Computed values

Compound, Symmetry, Functional, Remark, Result
K4Bi3SbO12 (11-20) surface, R3, r2SCAN, may be polar, γ_surf 0.88 J/m²
calcite-type CdCO3, -, r2SCAN, -, shear modulus 36 GPa; E-modulus 97 GPa
Sr3NiNb2O9, P-3c1, HSE06, -, computed band gap 4.17 eV
Sc2WC2 (1 0 -1) surface, C2/c, r2SCAN, -, work function φ 3.52 eV
La12OCl34, P-1, r2SCAN, -, shear modulus 16 GPa; E-modulus 42 GPa
Li4CdSi2Te3Se4, C2, r2SCAN+rVV10, -, mean atomic volume 25.8 Å³/atom
Sr2Pt2In, C2/c, r2SCAN+rVV10, -, net magnetic moment μ 0.00 Bohr magnetons per atom
Li6AcSb3, R-3m, r2SCAN+rVV10, -, B_0 39 GPa
Ga2GeS, I-42d, r2SCAN, -, shear modulus 38 GPa; E-modulus 96 GPa
PdSnTe, P2_13, r2SCAN, -, computed band gap 0.00 eV
BaFeSi3O9, Ama2, r2SCAN+U, -, theoretical density 3.79 g/cc; energy relative to competing phases 67 meV per atom
KCuHfS3, P2_1/m, "the study of doping limits (r2SCAN, against HSE06's band edges)", -, "p-type pinning energy relative to the VBM -0.83 eV; upper limit of the Fermi level under n-type doping, measured down from the CBM -0.01 eV"
YPuN2, R-3m, r2SCAN, -, formation energy from the elements -1.75 eV/atom
SnV6O12, R-3, r2SCAN, -, mean atomic volume 10.0 Å³/atom
Cu3AsS4, P-43m, HSE06, -, net magnetic moment μ 0.00 Bohr magnetons per atom
SmAgTiO4, P-42_1m, HSE06, 4f levels left out, computed band gap 2.88 eV